Calculated properties

P diffusion along the (20-21)[1-210] symmetric tilt grain boundary in hcp Ru by DFT-PBEsol (remark: the same calculation in r2SCAN missed its lab check) -> P–V pair migration energy along [1-210] (Ru sites) 1.37 eV, P–V pair migration energy along [10-1-4] (Ru sites) 3.03 eV, activation energy for migration of the P interstitial or interstitialcy along [1-210] 1.26 eV, activation energy for migration of the P interstitial or interstitialcy along [10-1-4] 3.83 eV